First-principles data

We ran HSE06@PBE on marcasite RuP2 ([100] axis strained uniaxially by +2%) and found that its calculated energy gap is 0.84 eV. As measured, unstrained RuP2 (Pnnm) has an optical gap of 0.8 eV (300 K, direct).
We ran PBE+D3(BJ) on orthorhombic AlB3N4 (Imm2) (0.5 GPa) and found that its longest center-to-vertex distance in the N coordination polyhedron is 1.568 Å and its change in cell volume is -1.692 %.
We ran PBE on tetragonal ordered GaP0.2As0.8 (I-4) (biaxially strained by +1.5% in the (001) plane, cell otherwise fixed) and found that its average nearest-neighbour interatomic distance is 2.465 Å, its shortest As–neighbor distance in the first coordination shell is 2.505 Å and its longest center-to-vertex distance in the As coordination polyhedron is 2.513 Å.
When monoclinic SnPdCoAg (Pm) is calculated with PBEsol, the magnetization M is 0.32 μ_B/atom.